Simulation summary

* Cs4Ga2S5 (P-1): r2SCAN+rVV10 energy above the convex hull 0.0 meV per atom, cohesive energy (E_coh) 3.57 eV/atom, ρ_calc 3.91 g cm⁻³
* InZnPdHf (#216): DFT (r2SCAN) B0 134 GPa
* Ca3GaAlSi2 (Imm2): DFT (r2SCAN) R(450 nm) 44 %, R(550 nm) 43 %, R(633 nm) 43 %, R(650 nm) 42 %
* Nb13Au3 (Amm2): DFT (r2SCAN) formation energy per atom -0.1 eV/atom
* Ga6CuBa (#123): DFT (r2SCAN) bare conduction-electron plasma energy Ep 5.02 eV, lowest of the three principal unscreened plasma energies 3.61 eV, lowest plasmon frequency 12.55 eV, negative of the ratio of the real to the imaginary part of the permittivity at 633 nm 0.12, fraction of incident sunlight absorbed by an opaque specimen 35 %, visible light transmittance of a 10 nm film 21 %
* H10O8S (#114): r2SCAN+rVV10 hole effective mass in the ab plane 26 mₑ
* Ni3Si4 (#12): DFT (r2SCAN) stiffness matrix element C11 324 GPa, stiffness matrix element C12 115 GPa, stiffness matrix element C13 107 GPa, stiffness matrix element C22 273 GPa, stiffness matrix element C23 124 GPa, stiffness matrix element C33 285 GPa
* PdNiLa (#71): DFT (r2SCAN) 5d-projected local density of states at the Fermi level per eV per lanthanum atom 0.51, 4f-projected local density of states at the Fermi level per eV per lanthanum atom 0.047, 3d-projected local density of states at the Fermi level per eV per nickel atom 0.78, 4d-projected local density of states at the Fermi level per eV per palladium atom 0.30
* BaCaLa2Ru (P4/mmm): DFT (r2SCAN) B0 33 GPa
* Rh6NaSi4 (#187): DFT (r2SCAN) mean atomic volume 14 Å³ per atom
* AuPdSr2As2 (#187): DFT (r2SCAN) (remark: metallic, and in good metals electrons carry most of the heat) electronic heat conductivity λe at 300 K by the Wiedemann–Franz–Lorenz law 38 W/(m·K), K/μ 1.98, longitudinal acoustic velocity 3.95 km s⁻¹, shear sound velocity 2.17 km s⁻¹, mean sound speed 2.42 km s⁻¹, Debye temperature 249 K, minimum lattice thermal conductivity κ_min 0.55 W/(m·K)
* BiSb2 (#8): r2SCAN+rVV10 bismuth 6s occupation number per atom 1.9, occupied Bi 6s band center relative to the Fermi level -11.18 eV, bismuth 6p occupation number per atom 3.0, occupied Bi 6p band center relative to the Fermi level -3.26 eV, antimony 5s occupation number per atom 1.8, occupied Sb 5s band center relative to the Fermi level -9.31 eV